| Formula | Symmetry | Case | Functional | Result |
|---|---|---|---|---|
| TaB2 | #191 | on the lattice of CrB2 | WC | density of states N(E) averaged over approximately EF ± 0.2 eV 0.209 states/eV per atom; average Fermi velocity 11.89 10⁵ m/s |
| V5MnFe4 | #123 | - | rVV10 | B0 215 GPa |
| TiZrS2Se2 | #12 | on the lattice of HfZrS2Se2 | r2SCAN+D3(BJ) | computed band gap Eg 0.35 eV |
| AuSbSe | #12 | at 4 GPa | HSE06 hybrid DFT | density of states N(E) averaged over approximately EF ± 0.2 eV 0.223 states/eV per atom |
| AuNi2InSb | #156 | - | r2SCAN meta-GGA | elastic constant C33 191.1 GPa; elastic constant C44 43.87 GPa; νH 0.344; longitudinal wave velocity of the polycrystalline aggregate 4.120 km s⁻¹; speed of sound (shear waves, polycrystal) 2.007 km s⁻¹; Debye characteristic temperature from elastic data 261.2 K |
| CsNa2As | R3m | - | HSE06 hybrid DFT | enthalpy of formation -0.41 eV atom⁻¹ |
| ZrPt2In | Pm-3m | - | PET-OMAD-S (machine-learned potential) | Voigt–Reuss–Hill shear modulus 30.89 GPa; Young's modulus (Voigt–Reuss–Hill average) 85.99 GPa; frequency of the highest optical mode at Γ in the computed cell 237.4 1/cm; total energy with respect to the Fm-3m-ordered phase 35.81 meV atom⁻¹; νH 0.392; longitudinal wave velocity of the polycrystalline aggregate 3.570 km s⁻¹ |
| InGaAl4Se6 | #8 | +1.12% shear strain between [010] and [001] | BLYP+D3 | computed minimum direct band gap 1.950 eV |